Simulation summary

Crystal; System; Functional; Remark; Binding energy (positive if bound) relative to 2 separate atoms of interstitial F 5.1 Å into the GaN (Fermi level at the CBM of GaN) [eV]
an N vacancy with added 2 F near the interface of Al2SiO5 on GaN(0001); 1.5 Å into the GaN from interface 1, the Ga face, (0001), of GaN against Al2SiO5; HSE06; "one site in one model; not checked against measurements"; 4.44